Computed values

Compound; Space group; System; Theory; Work function [eV]
AgPS (100); Pnma; t_film = 5.9 Å; PBEsol; 4.7